Simulation summary

Bi2AsS2 in C2/m was studied in G0W0 from r2SCAN, where its one-shot GW band gap equals 0.69 eV.
Within G0W0 from r2SCAN, ordered In0.5Ga0.5Se in P3m1 is found to have a one-shot GW band gap of 1.48 eV.